At the PBEsol level, the V(N)⁰ defect (next to 2 Hf and 4 Ti) in orthorhombic HfTiN (#65) (24-atom cell, from the pure elements) shows an E_form of 4.40 eV. At the MACE-MPA-0 (machine-learned potential) level, the Al(In)⁰ defect in hexagonal Zr₄InAlN₂ (#187) (under -2% of biaxial strain in the (0001) plane, 32-atom cell, from the pure elements) shows an E_form of 0.02 eV. At the LDA level, the Nᵢ⁰ defect in simple cubic Ge (#221) (32-atom cell, from the pure elements) (remark: doubtful) shows an E_form of 2.60 eV. At the MACE-MPA-0 (machine-learned potential) level, the Liᵢ⁰ defect in hexagonal InAlS₃ (#194) (30-atom cell, from the pure elements) shows an E_form of -0.79 eV. According to PBEsol, the Cuᵢ⁰ defect in monoclinic In₃GaAs₂Sb₂ (#6) (32-atom cell, from the pure elements) has an E_form of 0.47 eV. At the PBEsol level, the V(S)⁰ defect (next to 4 Pb and 2 Sn) in orthorhombic SnPb₃S₄ (#65) (32-atom cell, from the pure elements) shows an E_form of 2.04 eV. At the r2SCAN level, a neutral Se vacancy in a sheet of GaSe (36-atom cell, Ga-rich) shows an E_form of 1.79 eV. At the SevenNet-0 (machine-learned potential) level, the Hᵢ⁰ defect in fcc Pd (27-atom cell, from the pure elements) shows an E_form of -0.27 eV. At the PBEsol level, the V(Sb)⁰ defect in cubic BSb (32-atom cell, B-rich) shows an E_form of 6.25 eV. According to PBE, a neutral Os vacancy in OsAl2 (I4/mmm) (under -1.6% of biaxial strain in the (001) plane, 27-atom cell, Os-rich) has an E_form of 2.54 eV. At the LDA level, the V(Al)⁰ defect in cubic Mo₃Al₂C (#213) (24-atom cell, from the pure elements) (remark: doubtful: it includes the strain energy of another functional's geometry) shows an E_form of 1.10 eV. At the revPBE+D3(BJ) level, the Oᵢ⁰ defect in trigonal MgCd₃Zn₂O₆ (#156) (36-atom cell, from the pure elements) (remark: doubtful: it includes the strain energy of another functional's geometry) shows an E_form of 0.93 eV.